DFT results

tetragonal Ga4Ru5Sc (space group P4/mmm, tetragonal)
functional: r2SCAN
net magnetization: 0.048 T
spin polarization of the density of states at the Fermi level: -8 %

tetragonal ErSF (space group P4/nmm, tetragonal)
functional: r2SCAN
mean Bader charge on erbium atoms: 2.12 e
mean Bader charge on sulfur atoms: -1.28 e
mean Bader charge on fluorine atoms: -0.84 e